compound  case  theory  remark  percentage contribution of germanium to the conduction band minimum (CBM) [%]  spin splitting at the bottom of the conduction band (E_minority − E_majority) [eV]
AlAs (F-43m) with Ge replacing 3.12% of the Al atoms (6.8×10²⁰ cm⁻³)  periodic dopants in charge state q = 0, undoped lattice parameters from r2SCAN, w/o SOC  TASK on r2SCAN geometries  not checked against measurements  4.6  0.034